With r2SCAN+rVV10, we obtain for a (100) slab of orthorhombic CuSbS (Pnma) a vacuum work function of 4.57 eV.
With r²SCAN, we obtain for a (101) slab of tetragonal PuPd2Si2 (I4/mmm) a vacuum work function of 2.82 eV.
Calculations on the (100) surface of Cu7Au3 (C2/m) with r²SCAN yield a vacuum work function of 4.67 eV.
Calculations on a (110) slab of cubic ScNi (Pm-3m) (no spin) with r²SCAN yield a vacuum work function of 3.58 eV.
Calculations on the (112) surface of LaCu2Sn2 (P4/nmm) with r²SCAN yield a vacuum work function of 4.04 eV.
Calculations on a (001) slab of tetragonal ZrVGe (I4/mmm) with r²SCAN yield a vacuum work function of 2.92 eV.
With r²SCAN, we obtain for the (10-10) surface of Co2Al5 (P63/mmc) (no spin) a vacuum work function of 4.37 eV.
Calculations on a (111) slab of tetragonal Er2CuAl (P4/mmm) with r2SCAN+rVV10 yield a vacuum work function of 3.58 eV.
With GGA-PBEsol, we obtain for the (211) surface of B2 NiGa (Pm-3m) (no spin) a vacuum work function of 4.73 eV.
Calculations on a (10-10) slab of hexagonal LuRhSn (P-62m) with r²SCAN yield a vacuum work function of 3.84 eV.
Calculations on a (112) slab of tetragonal Fe4CoSiB2 (I4/mcm) with r²SCAN yield a vacuum work function of 4.25 eV.
Calculations on a (21-30) slab of hexagonal Zr5Si3B (P6_3/mcm) with r²SCAN yield a vacuum work function of 4.26 eV.
With r²SCAN, we obtain for a (021) slab of orthorhombic Zr2Ta3Ge4 (Pnma) a vacuum work function of 4.23 eV.
With GGA-PBEsol, we obtain for a (01-15) slab of rhombohedral In2Ti5N3 (R-3m) a vacuum work function of 3.86 eV.
With r²SCAN, we obtain for the (112) surface of Nb4NiGa (P4/mcc) (no spin) a vacuum work function of 4.18 eV.
With r²SCAN, we obtain for a (310) slab of cubic Ni3O4 (Fd-3m) a vacuum work function of 5.49 eV.
With r2SCAN+rVV10, we obtain for a (0001) slab of trigonal PrRhBr (P-3m1) a vacuum work function of 4.71 eV.
Calculations on a (201) slab of gamma-zirconium monohydride (P4_2/mmc) with r²SCAN yield a vacuum work function of 3.47 eV.
With r²SCAN, we obtain for a (10-17) slab of rhombohedral Y2AgS (R-3m) a vacuum work function of 3.10 eV.
With r2SCAN+rVV10, we obtain for a (010) slab of orthorhombic Hf2NbIn (Cmcm) a vacuum work function of 4.68 eV.
Calculations on a (20-1) slab of monoclinic Co2PdNb4Se12 (C2/m) (no spin) with r2SCAN+rVV10 yield a vacuum work function of 5.49 eV.
Calculations on the (111) surface of Ga2Ti7O6 (C2/m) with r²SCAN yield a vacuum work function of 3.66 eV.
With RPBE, we obtain for a (21-31) slab of Chevrel Mo3Se4 a vacuum work function of 5.14 eV.
With r²SCAN, we obtain for a (013) slab of orthorhombic CaMgAl (Imma) a vacuum work function of 3.37 eV.